formula & case & functional & remark & ¹⁷O QCC (C_Q) [MHz] \\
\hline
a-InZnO (In:Zn = 2:1) & O atom (bonded to 1 In and 2 Zn; 3.73 Å from the defect) at an O vacancy holding one H (charge +1; as H on metal; the missing O was bonded to 4 In; nearest metals In at 2.1 Å, In at 2.2 Å, In at 2.4 Å, In at 2.8 Å and Zn at 3.7 Å) & HSE06 on r²SCAN geometries & such values missed their lab check; a learned potential made the glass; the structure isn't a minimum in HSE06 & 4.48 \\